Simulation summary

Compound  Space group  System  Theory  Result
MgRhZnGa  #216  -  HSE12s  density of electronic states g(E) within roughly 0.2 eV on either side of the Fermi level 0.303 states/eV per atom; mean Fermi speed 10.33 10⁵ m/s; c11 115.5 GPa; c12 119.7 GPa; c44 71.13 GPa
HfCuGaAl  #47  -  N12  density of electronic states g(E) within roughly 0.2 eV on either side of the Fermi level 0.323 states/eV per atom; mean Fermi speed 6.514 10⁵ m/s; isotropic shear modulus μ (Hill approximation) 82.55 GPa; E_Hill 197.4 GPa; intraband plasma frequency ωp (isotropic average) 5.179 eV; bulk resistivity × MFP, directional mean 13.83 10⁻¹⁶ Ω m²
LaYCu2Ga2  P-3m1  on the lattice of LaYCu2Si2  r2SCAN  density of electronic states g(E) within roughly 0.2 eV on either side of the Fermi level 0.807 states/eV per atom; intraband plasma frequency ωp (isotropic average) 4.573 eV; basal-plane Drude plasma energy ħω_p 4.807 eV; Drude plasma frequency for light polarized along c 4.066 eV; bulk resistivity × MFP, directional mean 11.42 10⁻¹⁶ Ω m²; ρλ perpendicular to the c-axis 10.77 10⁻¹⁶ Ω m²
Nb4CuSn  #97  on the lattice of Nb4CuGa  r2SCAN  density of electronic states g(E) within roughly 0.2 eV on either side of the Fermi level 0.690 states/eV per atom
Au2PdCuIn2  #115  -  PBEsol  density of electronic states g(E) within roughly 0.2 eV on either side of the Fermi level 0.360 states/eV per atom; c11 103.1 GPa; c12 110.0 GPa; c13 96.42 GPa; c33 148.8 GPa; c44 35.12 GPa
PtPdCu6  #123  on the lattice of PtNiCu6  WC  density of electronic states g(E) within roughly 0.2 eV on either side of the Fermi level 0.417 states/eV per atom
ScCu5S  #123  on the lattice of ScPd5S  LDA  density of electronic states g(E) within roughly 0.2 eV on either side of the Fermi level 0.519 states/eV per atom
V6AlSn  #38  -  LDA  density of electronic states g(E) within roughly 0.2 eV on either side of the Fermi level 0.851 states/eV per atom
CoPtSe4  #10  -  SG4  density of electronic states g(E) within roughly 0.2 eV on either side of the Fermi level 0.348 states/eV per atom
PdNiGeSi  #26  -  OFR2  density of electronic states g(E) within roughly 0.2 eV on either side of the Fermi level 0.281 states/eV per atom
Nb2CN  #156  -  AM05  density of electronic states g(E) within roughly 0.2 eV on either side of the Fermi level 0.693 states/eV per atom
Ca2Cu3  Immm  -  PBEsol  density of electronic states g(E) within roughly 0.2 eV on either side of the Fermi level 0.504 states/eV per atom; isotropic shear modulus μ (Hill approximation) 24.80 GPa; E_Hill 65.13 GPa; intraband plasma frequency ωp (isotropic average) 4.537 eV; bulk resistivity × MFP, directional mean 14.66 10⁻¹⁶ Ω m²; Poisson's ratio (Voigt–Reuss–Hill average) 0.313